Simulation summary

| Formula | Space group | Case | Functional | Remark | Result |
|---|---|---|---|---|---|
| Al2 B6 Mg1 | P6/mmm | - | WC | doubtful: it includes the strain energy of another functional's geometry | formation energy from the elements -0.13 eV/atom |
| Al3 Cu2 Rh1 | P4/mmm | germanium on the aluminum site (Ge_Al) (next to 6 Al, 4 Cu and 4 Rh), substituted fraction x = 1/12 | HSE06 | - | substitution energy 1.55 eV |